Simulation summary

Task: estimate the WC result for the (010) surface of FeB4 (space group Pnnm) (7.9 Å film).
Answer: work function 5.8 eV

Q: What does GGA-PBEsol give for the (110) surface of NbP (space group I41md) (7.0 Å film)?
A: The mean distance to the nearest neighbour is 2.449 Å, the distance between the film's outermost nuclei is 5.965 Å and the shortest distance between two atoms is 2.376 Å.

Q: What does GGA-PBE give for monoclinic Ga2O3 (remark: doubtful: it includes the strain energy of another functional's geometry)?
A: The formation energy is -1.8 eV/atom.
In experiments on Ga2O3 (C2/m), the formation enthalpy is -1089 kJ/mol (298.15 K).

Q: What does DFT-LDA give for Bi substituting for Ta in TaWCN (space group Pmm2) (25% Bi)?
A: The density of states within about 0.4 eV of the Fermi level is 0.280 states/eV per atom.

Q: What does GGA-PBE give for Ga substituting for Si (next to 4 Ge) in SiGe (space group Pm) (1 in 16)?
A: The substitution energy is 0.2 eV.

Task: estimate the PBE+D3(BJ) result for a nanosheet of trigonal Sn2GeSe6 (space group P-31m, no. 162) (3-layer).
Answer: electron affinity 5.4 eV

Task: estimate the revPBE+D3(BJ) result for a nanosheet of tetragonal CuSnO2 (space group P4mm, no. 99) (1-layer).
Answer: theoretical band gap 0.0 eV

Task: estimate the GGA-PBEsol result for the (11-20) surface of K4HgP2 (space group R-3m) (5.6 Å film).
Answer: ionization energy 2.1 eV